{"formula": "Ta3SmO9", "sg": "Pmc21, orthorhombic", "xc": "HSE06", "remark": "4f levels left out", "bandgap calculated with spin–orbit coupling (SOC) [eV]": 4.28}
{"formula": "(22-41) RuBa2Ge3 surface", "sg": "P-62m, hexagonal", "xc": "r²SCAN", "remark": "perhaps lowered by a distortion", "γ_surf [J/m2]": 0.42}
{"formula": "Mo2N3", "sg": "Cm, monoclinic", "xc": "r²SCAN", "magnetic moment [Bohr magnetons per atom]": 0.00}
{"formula": "MgAs2O5", "sg": "P-1", "xc": "r²SCAN, with faces that a learned potential relaxed and DFT didn't", "nanoparticle formation energy ΔEf at a size of 5 nm, using slab models relaxed only with a machine-learned interatomic potential [eV/atom]": -1.725}
{"formula": "Zn2PI", "sg": "I-42d, tetragonal", "xc": "HSE06", "calculated bandgap energy [eV]": 2.84}
{"formula": "VFeSi2O6", "sg": "Pna21, orthorhombic", "xc": "r²SCAN+U", "average volume per atom [Å³/atom]": 11.1}
{"formula": "Ga2FeO4", "sg": "I41/amd, tetragonal", "xc": "r²SCAN+U", "shear modulus μ [GPa]": 70, "modulus of elasticity [GPa]": 188}
{"formula": "B3AsP2", "sg": "Cc", "xc": "r²SCAN", "E_f [eV/atom]": -0.35}
{"formula": "(0001) Ir2Co surface", "sg": "P-3m1, trigonal", "case": "slab: large", "xc": "r²SCAN", "ΔE_ads(H2O) at the r²SCAN level [eV]": -0.29}
{"formula": "cotunnite-type SnCl2", "sg": "Pnma", "xc": "r²SCAN+rVV10", "E_f [eV/atom]": -1.22, "experiment": "formation enthalpy = -325.1 kJ/mol (298 K)"}
{"formula": "Nb2TaN3", "sg": "P-6m2, hexagonal", "xc": "r²SCAN", "mass per unit volume [g/cm3]": 10.44, "formation energy ΔEcp relative to the most competing phases [meV/atom]": 14, "cohesive energy Ec [eV/atom]": 7.20, "N(EF) [per eV per atom]": 0.05}
{"formula": "Rh7Pt3Sn2", "sg": "P-3m1", "case": "(0001) surface", "xc": "r²SCAN", "work function φ [eV]": 5.01}
{"formula": "Ta2Si2C5", "sg": "P-3m1, trigonal", "xc": "r²SCAN", "average volume per atom [Å³/atom]": 10.9}
{"formula": "Hf2Si2SbTe", "sg": "P4/nmm, tetragonal", "xc": "r²SCAN+rVV10", "bulk modulus [GPa]": 68}
{"formula": "LiCuAl", "sg": "P-3m1", "case": "(01-12) surface", "xc": "r²SCAN", "γ_surf [J/m2]": 1.04}
{"formula": "BaFe2As2 (barium iron arsenide)", "sg": "I4/mmm, tetragonal", "case": "(001) surface", "xc": "r²SCAN", "γ_surf [J/m2]": 0.67}